DFT results

r2SCAN molecular dynamics run on Br-modified Ge(100) (12.5 Br atoms/nm² added to the clean p(2×2) buckled-dimer surface), recoil ejection of GeBr2 from the surface, kick along the outward normal to the group GeBr2 as a whole, which has 2 Ge-Ge bonds to the surface and whose Ge lies 1.57 Å below the highest atom, 1.28 nm² cell at 0 K, one trajectory after a recoil of 3.29 eV finished: net restoring force F acting on the recoiling GeBr2 at 410.79 fs = 0.12 eV/Å, net restoring force F acting on the recoiling GeBr2 at 500.79 fs = 0.01 eV/Å, net restoring force F acting on the recoiling GeBr2 at 590.79 fs = 0.05 eV/Å, net restoring force F acting on the recoiling GeBr2 at 686.79 fs = 0.07 eV/Å